Computed values

Au2CaCuIn3Y2(110) surface (space group Amm2, No. 38), 7.1 Å thick film by HSE06 (remark: doubtful) → density of states within about 0.2 eV of the Fermi energy 0.425 states/eV per atom
gadolinium iron boride GdFe2B2 (space group I4/mmm, No. 139) by rev-vdW-DF2+U+SOC → density of states within about 0.2 eV of the Fermi energy 0.824 states/eV per atom, largest single-site spin moment (m_max) 6.863 Bohr magnetons, maximum on-site orbital magnetic moment (absolute value) 0.028 Bohr magnetons
Y3PdZn3Ge2 (space group P-62m), (10-10) surface, 17.8 Å film by v2-sregTM → density of states within about 0.2 eV of the Fermi energy 0.448 states/eV per atom
Ge2Pd3SiTi3(10-10) surface (space group P-62m, No. 189), 11.3 Å thick film by r²SCAN → density of states within about 0.2 eV of the Fermi energy 0.805 states/eV per atom
Sc6Se5 (space group C2/m), (010) surface, 11.3 Å film by r²SCAN → density of states within about 0.2 eV of the Fermi energy 0.695 states/eV per atom
Be2Hf (space group P6/mmm), (11-20) surface, 5.6 Å film by TM → density of states within about 0.2 eV of the Fermi energy 0.878 states/eV per atom
Mg4La2AuAg (space group Amm2), (110) surface, 6.0 Å film by HSE06 (remark: doubtful) → density of states within about 0.2 eV of the Fermi energy 0.621 states/eV per atom
Co5InAl4 (space group P4/mmm) by optPBE-vdW → density of states within about 0.2 eV of the Fermi energy 0.439 states/eV per atom